First-principles data

Within HSE06, Ti on Ga's site near the interface of amorphous HfO2 on amorphous InGa3Zn2O8 (0.5 Å into the amorphous InGa3Zn2O8 from interface 2, at a site bonded to 4 O) (remark: one site in one model; this method missed its lab check) is found to have an isotropic HFCC (47Ti) of the atom with the largest spin population, charge state 0 of 32.4 MHz.